DFT results

With rVV10, we obtain for C13H10N4O5 (C2) (under 2 GPa) (remark: doubtful) a hole effective mass m_h* harmonically averaged over directions of 2.527 m_e.
With PBEsol+D3, we obtain for tetragonal CHN (under 3 GPa) (remark: doubtful) a hole effective mass m_h* harmonically averaged over directions of 2.242 m_e.
With Stillinger-Weber (force field), we obtain for ordered Hg0.4Zn0.6Se0.8Te0.2 (R3m) (under 2 GPa) a volume per atom of 25.2 Å³ per atom.
Calculations on Ag2Te3 (Fdd2) with PBEsol yield an average DOS within approximately ±0.2 eV of the Fermi level of 0.118 states/eV per atom.
With PBEsol, we obtain for Rh2Al2Si (P-3m1) (cell parameters taken from Co2Al2Si) a compression modulus of 333 GPa.
With PBEsol+DMFT, we obtain for V2Mn3Al (Cmmm) a largest long-lived d-shell local moment in the paramagnetic state of 1.087 Bohr magnetons, a largest instantaneous d-shell magnetic moment of 2.282 Bohr magnetons and a QP mass enhancement of 2.182.
With SG4, we obtain for Zr2AlO5 (Cmcm) an average DOS within approximately ±0.4 eV of the Fermi level of 0.252 states/eV per atom.
Calculations on Fe3Ni (P2/m) (+1% [100] uniaxial strain) with MEAM (force field) yield an E(ε) − E(0) of 1.024 meV per atom and a uniaxial tensile stress (negative in compression) of 2.782 GPa.
With HSE06, we obtain for LaNiO6I (P312) a lattice parameter along the a axis of 5.197 Å, a unit-cell edge length c of 5.156 Å, a calculated density of 5.789 g/cc and an avg. NN distance r_NN of 1.956 Å.
Calculations on KN3 (R-3m) with rSCAN (remark: doubtful: it includes the strain energy of another functional's geometry) yield an E_form of -0.16 eV/atom. Experiment gives KN3 (I4/mcm) a formation enthalpy of -0.00358 eV/atom.
With OFR2, we obtain for IrPt5 (C2/m) (at 12 GPa) an average DOS within approximately ±0.2 eV of the Fermi level of 1.499 states/eV per atom.
With HSE06, we obtain for Nb3Ni2AgAl15 (Cm) a calculated VBM–CBM gap of 0.00 eV.
With LDA, we obtain for SnZnHf2O6 (R3) an electron effective mass of 1.23 m_e.
Calculations on Ga4B3N7 (R3) with HSE06 yield a calculated min. direct gap of 5.036 eV.
Calculations on YGe3 (Cmcm) with r²SCAN+D3(BJ)-ATM yield a volume per atom of 20.4 Å³ per atom.
Calculations on Mg3Al2S6 (R3) with PBEsol (remark: without LO-TO splitting) yield a top zone-centre optical mode of 427 cm^-1.